Simulation summary

When the neutral point defect V_Mn in Ca-Mn-Bi compound CaMn2Bi2 (P-3m1) (30-atom host supercell, chemical potentials taken from the elemental phases) is calculated with HSE06 (remark: doubtful: it includes the strain energy of another functional's geometry), the formation energy is 1.72 eV. When the neutral point defect V_Al (site 3 of 5) in Ba-Mg-Al compound Ba2MgAl7 (P-4m2) (30-atom host supercell, chemical potentials taken from the elemental phases) is calculated with MACE-MPA-0 (machine-learned potential), the formation energy is 1.14 eV. We ran r²SCAN+SOC on a neutral Rh vacancy in Hf3Rh2NiGa3 (P31m) (27-atom cell, from the pure elements) (remark: doubtful: it includes the strain energy of another functional's geometry) and found that its formation energy is 2.73 eV. When the neutral point defect F_i in barium lanthanum sulfide BaLa2S4 (Cmcm) (28-atom host supercell, chemical potentials taken from the elemental phases) is calculated with r²SCAN, the formation energy is -2.14 eV. When the neutral point defect Ga_In (site 1 of 2) in indium gallium aluminum nitride In2GaAl5N8 (Cm) (32-atom host supercell, chemical potentials taken from the elemental phases) is calculated with HSE06 (remark: doubtful: it includes the strain energy of another functional's geometry), the formation energy is -1.56 eV. When the neutral point defect Se_Cd in Pb2CdSe2Te (Immm) (30-atom host supercell, chemical potentials taken from the elemental phases) is calculated with r²SCAN, the formation energy is 2.21 eV. We ran r²SCAN on the neutral point defect V_P (site 1 of 4) in GaAl4P4As (Cm) (30-atom host supercell, chemical potentials taken from the elemental phases) and found that its formation energy is 4.84 eV. We ran PBEsol on the neutral point defect C_i in yttrium palladium sulfide Y4PdS2 (Cmcm) (28-atom host supercell, chemical potentials taken from the elemental phases) (remark: doubtful: it relaxed to a cell whose proportions differ from the given one's by over 8%) and found that its formation energy is 0.22 eV. We ran LDA on the neutral point defect V_As (site 4 of 6) in indium aluminum arsenide InAl2As3 (P1) (24-atom host supercell, chemical potentials taken from the elemental phases) (remark: doubtful: it includes the strain energy of another functional's geometry) and found that its formation energy is 2.75 eV. We ran HSE06 on the neutral point defect V_Ti (site 2 of 2) in titanium aluminum carbide Ti8AlC4 (I4/m) (26-atom host supercell, chemical potentials taken from the elemental phases) (remark: doubtful: it includes the strain energy of another functional's geometry) and found that its formation energy is 5.05 eV. We ran HSE06 on the neutral point defect Si_Au (8-fold site) in barium gold silicide BaAu3Si (C2/m) (30-atom host supercell, chemical potentials taken from the elemental phases) (remark: doubtful: it includes the strain energy of another functional's geometry) and found that its formation energy is 1.21 eV. When the neutral point defect V_Al (site 2 of 2) in indium aluminum arsenide In5Al3As8 (P222) (32-atom host supercell, chemical potentials taken from the elemental phases) is calculated with PBEsol, the formation energy is 3.61 eV.